formula & space group & method & elastic shear modulus [GPa] & modulus of elasticity [GPa] \\
\hline
orthorhombic YRhO$_{3}$ & Pnma & r2SCAN & 78 & 207 \\
orthorhombic ScZr$_{3}$Si$_{5}$Sb & Cmcm & r2SCAN & 90 & 218 \\
orthorhombic KW$_{3}$Te$_{3}$ & Pnma & r2SCAN+rVV10 & 12 & 33 \\
trigonal TlTiSbO$_{6}$ & P312 & r2SCAN & 58 & 153 \\
MoBe2 & Fd-3m & PBEsol & 165 & 392 \\
orthorhombic Ni$_{4}$GeO$_{6}$ & Pmma & r2SCAN+U & 87 & 226 \\
rhombohedral Ba$_{4}$Y$_{3}$H$_{17}$ & R$\bar{3}$ & r2SCAN & 30 & 74 \\
Cs2Ag2SnTe2S2 & C2/c & r2SCAN+rVV10 & 9 & 24 \\